Simulation summary

crystal, case, functional, remark, "coverage-averaged reaction energy, 0 → this coverage [eV]", mean energy change of the reaction on going from 3.5 nm⁻² to this coverage [eV]
"α-quartz SiO2(0001) with 9.7 geminal silanols per nm², after replacing 6.3 OH per nm² by F", "reaction OH(surface) + HF(g) → F(surface) + H2O(g), 1.44 nm² cell", RPBE//r2SCAN+rVV10, not checked against measurements, -0.30, -0.32